When SbS (space group No. 164) is calculated with rev-vdW-DF2, the ΔE_f is -0.21 eV/atom.
When ordered MgHf0.5Ti0.5N2 (space group No. 166) is calculated with r2SCAN, the ΔE_f is -1.59 eV/atom.
When Mg2CrNb2O8 (space group No. 2) is calculated with r2SCAN+U, the ΔE_f is -2.87 eV/atom.
When La2NbCo3Be12 (space group No. 191) is calculated with r2SCAN, the ΔE_f is -0.11 eV/atom.
We ran r2SCAN on TaNb2O6 (space group No. 136) and found that its ΔE_f is -2.81 eV/atom.
We ran r2SCAN on stannite Ag2ZnSiSe4 and found that its ΔE_f is -0.44 eV/atom.
When beta-K2SO4-type Ba2SiO4 is calculated with r2SCAN0, the ΔE_f is -3.31 eV/atom. As measured, Ba2SiO4 (Pnma) has a formation enthalpy of -544.8 kcal/mol, or -3.375 eV/atom.
When W3Te4Se2 (space group No. 15) is calculated with HSE06, the ΔE_f is -0.29 eV/atom.
When ZrTi3N3 (space group Cm) is calculated with r2SCAN, the ΔE_f is -1.72 eV/atom.
When Al2SnO5 (space group No. 63) is calculated with r2SCAN, the ΔE_f is -2.67 eV/atom.
We ran r2SCAN on LiIn2S4 (space group Fd-3m) and found that its ΔE_f is -0.77 eV/atom.
When YHF2 (space group No. 225) is calculated with r2SCAN, the ΔE_f is -2.92 eV/atom.